Computed values

At the r2SCAN level, Ca<sub>2</sub>TiPt<sub>4</sub>Si<sub>3</sub> (space group P-4m2) shows an electric field gradient V<sub>zz</sub> at Ca of 1.13 ×10²¹ V/m², an asymmetry parameter η of the Ca EFG tensor of 0.82, a Ca NQCC (absolute value) of 1.11 MHz, a highest pure quadrupole resonance frequency of calcium of 0.221 MHz, an electric field gradient V<sub>zz</sub> at Ti of 1.53 ×10²¹ V/m² and an asymmetry parameter η of the Ti EFG tensor of 0.00.